Calculated properties

A hafnium–fluorine defect pair (Hf_Y–F_O) in cubic O3Y2 [Ia-3, no. 206] (charge -1, spin 1/2, on the Y site with 6 O at a mean 2.28 Å, about C1 symmetry, nucleus: Y with 6 O at 2.24 to 2.39 Å, 3.77 Å from the atom with the most spin) was studied in r²SCAN on HSE06 geometries (remark: hardly checked against measurements for such a metal; the orbital term is left out, and may be large; the isotropic part lacks core polarization), where its ⁸⁹Y Fermi contact coupling a_iso equals -23.9 MHz and its ⁸⁹Y uniaxial hyperfine constant (A∥ − a_iso)/2 equals -3.22 MHz.
Within r²SCAN-D4//rev-vdW-DF2, solid Zr2(NMe2)8 (molecular crystal, space group C2/c, 2 formula units per primitive cell, hypothetical packing copied from the Hf analogue) (remark: the same calculation in rev-vdW-DF2 missed its lab check on differences between like compounds; melting and decomposition are ignored; this method overstates metal-organics' vapor pressures, on average over tenfold; a very soft mode may overstate the entropy and pressure) is found to have a log₁₀(P_sat/Pa) at -25 °C of 0.6.
Within r2SCAN, a Zn atom (neighbours O at 1.97, 1.98, 2.01 and 2.02 Å; nearest metal Zn at 2.89 Å; 5.1 Å from the defect) at an O vacancy with one H 2.2 Å away (charge 0; as H on metal; the missing O was bonded to 2 Ga and 1 Zn; the metals nearest to the vacant site are Ga at 1.9 Å, Zn at 2.5 Å, Ga at 2.7 Å, Zn at 3.1 Å and Zn at 3.2 Å) in a-InGaZnO (In:Ga:Zn = 1:1:2) (remark: a learned potential made the glass; this form is never the stable one in HSE06) is found to have a s-orbital spin population in the atom's PAW sphere of 0.004 electrons, a p-projected spin density integrated over the atomic PAW sphere of 0.003 electrons and a local d spin magnetization in the PAW sphere of 0.002 electrons.
Within BEEF-vdW on rev-vdW-DF2 geometries, an ordered monolayer of the amine C6H7N (R-NH2 → RNH2*, R = phenyl) on bare β-Ga2O3(010) (1.46 molecules per nm², 1 per cell) (remark: not checked against measurements; the uncoated surface has a lower, rebuilt form) is found to have a reaction energy per molecule relative to the uncoated surface and gas-phase molecules (negative = favorable) of -1.56 eV.
Substitutional rhenium on the aluminum site (Re_Al) in alpha-Al2O3 [R-3c, no. 167] (charge -2, atom: Al with 6 O at 1.90 to 1.97 Å, 2.5 Å from the defect) was studied in r²SCAN ΔSCF (remark: such values missed their lab check, which had only other elements), where its Al 2p core-level shift relative to the perfect crystal equals -1.24 eV, its initial-state component of the aluminum 2p XPS chemical shift, referenced to the defect-free host equals -0.98 eV and its final-state contribution to the Al 2p core-level shift relative to the perfect crystal equals -0.26 eV.
Within PBEsol ΔSCF on r²SCAN+rVV10 geometries, a surface O atom (bonded to Si, and to Al of the adsorbate; 0.3 Å below the adsorbate-free surface's top heavy atom) beside the adsorbed product of the step O-AlEt2* → O-Al(CH2CH2)* + C2H6 (earlier: AlEt3 monomer binds at O-H and loses Et as C2H6) on α-cristobalite SiO2(101) slab with single (Q3) silanols at a coverage of 4.9 nm⁻² (coverage 0.61 per nm²) (remark: its lab check passed, but had no case like this; the product may have lower forms) is found to have a binding energy Eb of the oxygen 1s level with respect to the vacuum level of the surface without adsorbates (calibrated to one measured line) of 536.95 eV and an O 1s core-level shift with respect to the substrate line of -0.99 eV.
Within ωB97M-V//ωB97X-D3(BJ), the reactant complex of the gas-phase protolysis Co(Me-amd)2 + HCl → Co(Me-amd)Cl + HMe-amd (quartet; HMe-amd: N,N'-dimethylacetamidine, Me-amd: N,N'-dimethylacetamidinate) (remark: not checked against measurements) is found to have an enthalpy relative to the separated reactants at 298 K of -34.6 kJ/mol.
Within r²SCAN on HSE06 geometries, a lithium–boron defect pair (Li_Mg–B_Mg) in MgO [Fm-3m, no. 225] (charge +1, spin 1/2, about Cs symmetry, nucleus: Li with 6 O at 1.99 to 2.26 Å and 1 B at 2.44 Å, part of the defect, 3.85 Å from the atom with the most spin) (remark: HSE06, which gave the structure, may spread the hole too far) is found to have an a_iso(⁷Li) of -0.13 MHz, a ⁷Li dipolar hyperfine coupling T (A∥ = a_iso + 2T) of 0.34 MHz, an e²qQ/h for ⁷Li of -0.08 MHz and a net unpaired spin inside the atomic Voronoi polyhedron of 0.000 electrons.
A surface O atom (bonded to H and Ta, and to Ta of the adsorbate; level with the adsorbate-free surface's top heavy atom) beside the adsorbed product of the step O-H* + O-Ta(NMe2)4* → (O)2Ta(NMe2)3* + HNMe2 (earlier: Ta(NMe2)5 binds at O-H and loses NMe2 as HNMe2) on amorphous Ta2O5 with 4.7 OH per nm² (coverage 0.79 per nm²) was studied in r²SCAN+rVV10 (remark: one small patch, and a learned potential made the glass; the surface is metastable, as it has a lower form; the product may have lower forms), where its O-H bond distance equals 0.96 Å, its O-Ta bond distance equals 2.11 Å and its r(O_surf–Ta_ads) equals 2.25 Å.
Within rev-vdW-DF2, an interstitial C atom beneath the Ti(0001) surface (1.9 C atoms/nm², most stable site up to 2.15 Å deep) (remark: magnetic, but relaxed without spin) is found to have a C z-coordinate relative to the top atoms of the clean slab (positive towards vacuum) of -0.95 Å, a nearest-neighbor C–Ti distance of 2.06 Å and a partial charge on C from Bader analysis of -2.09 e.
Within HSE06 on r²SCAN+rVV10 geometries, Be-doped monoclinic Hf0.5Zr0.5O2 (P21/c) with Be on 3.12% of cation sites and charge-compensating vacancies on 1.56% of O sites (clamped to the polar phase's (111) plane at 0% biaxial strain, in its own lowest orientation, one quasi-random Zr16Hf15BeO63 cell) (remark: not checked against measurements; the monoclinic phase is strongly distorted) is found to have an energy difference from the polar Pca2_1 film, E − E_film(Pca2_1) of 10.7 meV per formula unit.
An O atom (neighbours Ga at 1.84 Å (which has 4 O), In at 2.08 Å (5 O), In at 2.14 Å (5 O); 3.66 Å from the defect) at an O vacancy (charge +2; the missing O was bonded to 1 In and 2 Ga; nearest metals Ga at 1.7 Å, Ga at 1.8 Å, In at 2.1 Å, Ga at 2.9 Å and Ga at 3.2 Å) in amorphous In-Ga-O with In:Ga = 1:1 (1 eV broadening, energy scale calibrated to ZnO's measured peak) was studied in r²SCAN with a full core hole (remark: not checked against measurements; a learned potential made the glass; includes a lasting rearrangement of the glass), where its O K-edge absorption cross section at the 1st of 3 peaks equals 1.09 Mb, its peak absorption cross section at the oxygen K edge (2nd peak out of 3) equals 0.80 Mb and its photoabsorption cross-section σ at the 3rd of 3 O K-edge peaks equals 0.57 Mb.
Within HSE06, Nb on Hf's site in monoclinic HfO2 [P21/c] (charge 0, spin 1/2, about C1 symmetry, nucleus: Hf with 7 O at 2.04 to 2.24 Å, 3.41 Å from the atom with the most spin) (remark: hardly checked against measurements for such a metal; the isotropic part lacks core polarization) is found to have a ¹⁷⁷Hf isotropic hyperfine parameter a_iso of 20.7 MHz and a ¹⁷⁷Hf dipolar HFC A_dip (A∥ = A_iso + 2A_dip) of 0.48 MHz.
Sb-substituted cubic SrTiO3 (Pm-3m) ([Sb] = 2.1×10²¹ cm⁻³, 12.5% of Ti sites) (periodic array of neutral dopants, at the undoped r2SCAN lattice, no spin-orbit coupling) was studied in TASK on r²SCAN geometries (remark: the same calculation in HSE06 missed its lab check; forms that distort the whole host were lower), where its optical mass m_opt of the unperturbed host bands filled to the same electron concentration equals 0.803 m₀ and its ħω_p (unscreened, undoped host in the RBA, equal electron density) equals 1.90 eV.
Within r²SCAN+rVV10, a C atom (in C8H21N2Si; bonded to H, N and C, and to 2 W of the surface) of reacted SiH2(NEt2)2 (split into C8H21N2Si (on W) and H (on W)) on clean W(110) (coverage 0.67 per nm²) (remark: other products may be lower) is found to have a C-H bond distance of 1.10 Å, a C-N bond distance of 1.45 Å, a length of the C–C bond of 1.53 Å, a shortest C–W bond length to the surface of 2.35 Å, a longest adsorbate–surface C–W bond of 2.48 Å and a vertical offset Δz from the highest non-H atom of the pre-adsorption surface of 2.0 Å.
Within r²SCAN on r²SCAN+rVV10 geometries, a C atom (in C6H14NSi; bonded to 3 H and C; one of 4 alike) of reacted SiH3(NiPr2) (split into C6H14NSi (on Pt) and 3 × H (on Pt)) on clean Pt(111) (coverage 0.94 per nm²) (remark: other products may be lower) is found to have a net Bader charge of the carbon atom in the ground state of 0.00 e, a Bader charge of C with the core hole (hole charge included) of -1.11 e, an increase in the adsorbate's Bader electron population with the core hole (an overestimate of the charge transfer) of 0.38 and a CLS_max − CLS_min for C 1s over like atoms (initial state) of 0.17 eV.
Within r2SCAN, dissolved Si in ScAl [Pm-3m] (rich limits set by the pure elements or spontaneous vacancies, ignoring other compounds) (remark: this method missed its lab check; this route is in doubt) is found to have an equilibrium activation energy for diffusion by the Al vacancy mechanism, relative to its most stable site (Sc-rich limit) of 2.93 eV and a Q (V_Al mechanism, equilibrium, Al-rich, from the most stable site) of 3.91 eV.
Within HSE06 on r²SCAN geometries, Si3Ge:P (host space group P-4m2, [P] = 3.8×10²⁰ cm⁻³, 1.04% of Si sites) (ordered alloy, periodic array of neutral dopants, site beside 4 Si, at the undoped r2SCAN lattice, site symmetry -42m, no spin-orbit coupling) (remark: not checked against measurements) is found to have a calculated undoped host band gap of 0.905 eV.
Within one-shot HSE06 on r²SCAN+rVV10 orbitals and geometries, an isolated slab with 6 metal-atom layers built from bulk P42/nmc Hf0.5Zr0.5O2 in the (110) orientation (indexed on a 3.6 × 3.6 × 5.2 Å cell, Hf and Zr in alternate planes, with 2 HCl taken up on each face per 26 Å² cell) (remark: not checked against measurements; the bare film is only metastable; it may have no barrier to the lower form; only metastable) is found to have a ΔE_ads per HCl vs. the bare slab (exothermic if negative) of -1.409 eV.
A Zn atom (bonded to 4 O; 3.72 Å from the defect) at interstitial H (charge -1; as a hydroxyl; nearest metals Ga at 2.4 Å, Ga at 2.4 Å, Ga at 2.6 Å, Ga at 2.9 Å and Ga at 3.0 Å) in amorphous Ga-Zn-O with Ga:Zn = 2:1 was studied in HSE06 on r²SCAN geometries (remark: such values missed their lab check; a learned potential made the glass; metals trap two of the electrons; includes a lasting rearrangement of the glass), where its electric quadrupole interaction constant C_Q(⁶⁷Zn) equals 33.9 MHz.
An O atom (bonded to 4 Zn; 3.81 Å from the defect) at an O vacancy with one H 2.3 Å away (charge -1; as H on metal; the missing O was bonded to 2 Ga and 1 Zn; the metals nearest to the vacant site are Ga at 1.6 Å, Ga at 1.8 Å, Zn at 2.5 Å, Zn at 2.9 Å and Zn at 3.3 Å) in amorphous Ga-Zn-O with Ga:Zn = 1:5 was studied in r2SCAN (remark: not checked against measurements; a learned potential made the glass; metals trap two of the electrons, and in HSE06 such forms are almost never as stable as charge +1; without the cell's charged background, about 0.2 eV higher per unit of positive charge; with the core hole its sign may differ), where its O 1s XPS binding energy shift (initial-state approximation) referenced to the mean of all O sites in the defect-free film equals -0.13 eV and its initial-state contribution to the O 1s binding energy shift, referenced to the same atom with no defect present equals 0.01 eV.
An O atom (bonded to 1 In and 3 Zn; 3.53 Å from the defect) at interstitial H (charge -1; as H on metal; nearest metals Zn at 1.6 Å, In at 1.9 Å, Zn at 2.7 Å, Zn at 3.0 Å and Zn at 3.1 Å) in amorphous In-Zn-O with In:Zn = 1:3 was studied in r2SCAN (remark: not checked against measurements; a learned potential made the glass; usually not the lowest form at this charge; without the cell's charged background, about 0.2 eV higher per unit of positive charge; with the core hole its sign may differ), where its O 1s XPS binding energy shift (initial-state approximation) referenced to the mean of all O sites in the defect-free film equals 0.21 eV and its initial-state contribution to the O 1s binding energy shift, referenced to the same atom with no defect present equals 0.17 eV.
Interstitial rhodium (Rh_i) in 4H-CSi [P63mc, no. 186] (4H polytype, charge 0, spin 1/2, about C1 symmetry, nucleus: Si with 4 C at 1.78 to 1.89 Å, 5.3 Å from the atom with the most spin) was studied in r²SCAN on HSE06 geometries (remark: the isotropic part lacks core polarization), where its isotropic part of the ²⁹Si hyperfine tensor equals -19.9 MHz and its anisotropic ²⁹Si hyperfine constant b (A∥ = a + 2b) equals -2.60 MHz.
Within harmonic transition-state theory on optB88-vdW//rev-vdW-DF2, dissociation of adsorbed Si2Cl6 into 2 SiCl3* on Co/Si-terminated CoSi(100) precovered with 2.6 CH2CHCH2 nm⁻² (1.17 nm² cell) (remark: the same calculation in rev-vdW-DF2 missed its lab check on clean surfaces' barriers; may be too fast, as any rise to the separated fragments isn't counted) is found to have a log10 of the unblocked reaction probability per gas-surface encounter at 300 °C (no blocking by the layer) of -4.2.
Within transition-state theory on HSE06-D3(BJ)//r²SCAN+rVV10 with a CCSD(T) cluster correction, the reaction N-SiH2(NH2)* + NH3 → N-SiH(NH2)2* + H2 (co-reactant's ligand exchange; following N-H* + SiH2(NEt2)2 → N-SiH2(NEt2)* + HNEt2 and then N-SiH2(NEt2)* + NH3 → N-SiH2(NH2)* + HNEt2; the grafted Si is bonded to one NH of the surface) on β-Si3N4(0001) with 6.0 NH2 and 6.0 NH per nm² (1.50 nm² cell) (remark: r2SCAN+rVV10 missed its lab check on barriers) is found to have a base-10 logarithm of the forward reaction rate (s⁻¹ per vacant site) for the gaseous reactant at 1 Torr and 100 °C of -15.6, a base-10 logarithm of the forward reaction rate (s⁻¹ per vacant site) for the gaseous reactant at 1 Torr and 200 °C of -12.0, a base-10 logarithm of the forward reaction rate (s⁻¹ per vacant site) for the gaseous reactant at 1 Torr and 300 °C of -9.7, a base-10 logarithm of the forward reaction rate (s⁻¹ per vacant site) for the gaseous reactant at 1 Torr and 400 °C of -8.0, a lg(k/s⁻¹) for passage over the barrier from the adsorbed state at 100 °C of -10.2 and a lg(k/s⁻¹) for passage over the barrier from the adsorbed state at 200 °C of -5.7.
Substitutional scandium on the tantalum site (Sc_Ta) in LiNbO3-type LiO3Ta (in the growth that favours it most, with chemical potentials relative to the elements of -8.01 eV for Sc and -8.51 eV for Ta) was studied in r²SCAN with HSE06 band edges (remark: not checked against measurements), where its defect formation energy at the valence band maximum (q = +2) equals 1.42 eV, its defect formation energy at the valence band maximum (q = +1) equals 2.45 eV, its defect formation energy at the valence band maximum (q = -2) equals 6.11 eV and its energy of defect formation with the Fermi level at the gap centre equals 0.67 eV.
the rupture of the Si–N linkage of Si(NHSiH3)(NH2)2-NHSiH3, a molecular model of silicon nitride, by HF together with HCl in aqueous medium (3 further explicit waters, etchant at 1 mol/L, its parts already together, associative path) was studied in PBE0-D3(BJ)/SMD//B3LYP-D4 (remark: this method missed its lab check), where its Gibbs free energy of the reactant complex relative to the separated reactants at 25 °C equals -39.4 kJ/mol, its relative Gibbs energy of TS1 (Si-F formation, 25 °C, separated reactants taken as zero) equals -12.1 kJ/mol, its ΔG for forming the first intermediate, an adduct, from the separate reactants at 25 °C equals -104.7 kJ/mol, its G(TS2) − ΣG(isolated reactants) for the Si–O bond-forming step at 25 °C equals -54.5 kJ/mol, its relative Gibbs energy of the adduct INT2 (25 °C, separated reactants as zero) equals -63.2 kJ/mol and its free energy of the third transition state (2 hydrogen transfers) relative to the isolated reactants at 25 °C equals -60.0 kJ/mol.
V migration by the interstitial mechanism in rhombohedral LaAlO3 [R-3c] (path: the lowest for long-range travel along one line, charge +2) was studied in r2SCAN (remark: rough, as the host's stress is far from linear; a rival form or path lies close; not checked against measurements), where its migration volume ΔVm = ∂Em/∂P equals 2.2 Å3.
Within CCSD(T)//ωB97X-D3(BJ), the gas-phase dissociative electron attachment e⁻ + SnMe3(NMe2) → SnMe3 + NMe2⁻ (remark: not checked against measurements) is found to have a minimum energy thermochemically required for the reaction at 0 K of 2.32 eV.
Within HISS, H_i in the interfacial region of Si3N4 on Si(111) (0.6 Å into the amorphous Si3N4 from interface 1, bonded to 1 N at charge +1, bonded to 1 Si at charge -1) (remark: one site in one model; one charge is only metastable; its rebonding leaves an atom further out short of a bond; its depth differs with its charge; the same calculation in HSE06 missed its lab check) is found to have a (+1/0) charge transition level above the Si VBM of 3.82 eV.
A Ga atom (neighbours O at 1.89, 1.95, 1.99 and 2.00 Å; H at 1.61 Å; nearest metal Zn at 3.04 Å; 1.61 Å from the defect) at interstitial H (charge -1; as H on metal; nearest metals Ga at 1.6 Å, Ga at 2.7 Å, Zn at 2.7 Å, Zn at 3.0 Å and Zn at 3.3 Å) in a-InGaZnO (In:Ga:Zn = 1:2:1) was studied in LAK on r²SCAN geometries (remark: such values missed their lab check; a learned potential made the glass; usually not the lowest form at this charge), where its ⁷¹Ga C_Q equals -21.9 MHz and its quadrupolar asymmetry equals 0.32.
Within r²SCAN+rVV10, the nonpolar orthorhombic Pbcn polymorph of Hf0.5Zr0.5O2 at cation fractions of 6.25% Ba and 6.25% W (stress-free, one quasi-random Hf14Zr14Ba2W2O64 cell) (remark: not checked against measurements) is found to have an E − E_Pca2_1 of 20.2 meV per formula unit.